formula  case  method  remark  stable charge with the Fermi level at the VBM of GaAs [e]  stable charge with the Fermi level at the CBM of GaAs [e]
As atom with a dangling bond and two back bonds to Ga near the boundary between Al2O3 and As-terminated (001) GaAs  0.7 Å below the upper Al2O3/As-terminated GaAs(001) interface (interface 1), in the GaAs  HSE  one site in one model; shallow levels aren't counted  1  -1
Ga dangling bond back-bonded to three As atoms near the HfO2/GaAs(110) interface  in GaAs, 0.9 Å from interface 2 (lower (110) face of GaAs, against HfO2)  r²SCAN  one site in one model; shallow levels aren't counted  1  0.00